DFT (r2SCAN) predicts that MgSnSiO$_{5}$ (Amm2) (+2.4% [001] uniaxial strain) has a unit-cell edge length a of 9.805 angstrom, a unit-cell edge length b of 3.649 angstrom, a c of 9.992 angstrom, a D$_{calc}$ of 4.665 g/cc, an average nearest-neighbor distance ⟨d$_{NN}$⟩ of 1.873 angstrom and a shortest Si nearest-neighbour distance of 1.694 angstrom.
r²SCAN+D3(BJ) gives TaMo3S8 (Imm2) a unit-cell edge length a of 3.214 angstrom, a unit-cell edge length b of 24.39 angstrom, a c of 5.569 angstrom, a D$_{calc}$ of 5.517 g/cc, an average nearest-neighbor distance ⟨d$_{NN}$⟩ of 2.411 angstrom and a shortest Ta nearest-neighbour distance of 2.430 angstrom.
DFT (PBEsol) predicts that ordered W$_{0.5}$Mo$_{0.5}$GeSi (C2/m) ((010) biaxial strain, ε = +1.5%) has a unit-cell edge length a of 8.752 angstrom, a unit-cell edge length b of 3.229 angstrom, a c of 6.608 angstrom, a D$_{calc}$ of 9.231 g/cc, an average nearest-neighbor distance ⟨d$_{NN}$⟩ of 2.651 angstrom and a shortest Mo nearest-neighbour distance of 2.677 angstrom.
rev-vdW-DF2 predicts that ZnPbO2 (P4mm) (-0.8% uniaxial strain along [110]) has a unit-cell edge length a of 3.995 angstrom, a c of 4.102 angstrom, a D$_{calc}$ of 7.726 g/cc, an average nearest-neighbor distance ⟨d$_{NN}$⟩ of 2.113 angstrom, a shortest Pb nearest-neighbour distance of 2.369 angstrom and a longest center-to-vertex distance in the Pb coordination polyhedron of 2.369 angstrom.